Simulation summary

BiSbSeTe2 in C2/m, #12, 2D form, 1-layer-thick film by LDA (remark: doubtful: it includes the strain energy of another functional's geometry) => formation energy -0.2 eV/atom
HfTiN2 in P-6m2, #187 by RPBE (remark: doubtful: it includes the strain energy of another functional's geometry) => formation energy -1.4 eV/atom
Hf2Ti2CN in Cmmm, #65 by rev-vdW-DF2 (remark: doubtful: it includes the strain energy of another functional's geometry) => formation energy -1.1 eV/atom
LaLuY2O6 in Pm, #6 by vdW-DF (remark: doubtful: it includes the strain energy of another functional's geometry) => formation energy -3.8 eV/atom
HfSnSe4 in Pc by PBEsol => formation energy -0.7 eV/atom
Cd2Zn3S4Se in R3m, #160 by PET-OMat-S+D3(BJ) (machine-learned potential) => formation energy -0.7 eV/atom
Mo4S7Se in P3m1, #156 by PET-OMat-S+D3(BJ) (machine-learned potential) => formation energy -1.0 eV/atom
CuNbO3 in R-3c, #167 by PW91 (remark: doubtful: it includes the strain energy of another functional's geometry) => formation energy -1.9 eV/atom
rhombohedral BiAlO3 in R3c, #161 by PBE (remark: doubtful: it includes the strain energy of another functional's geometry) => formation energy -2.1 eV/atom
Ta2NbSi6 in C222, #21 by PET-OMAD-S (machine-learned potential) => formation energy -0.6 eV/atom
Pd5Pt3Se8 in P1 by LDA (remark: doubtful: it includes the strain energy of another functional's geometry) => formation energy -0.3 eV/atom
SrRuO3 in Cmcm by LDA (remark: doubtful: it includes the strain energy of another functional's geometry) => formation energy -2.2 eV/atom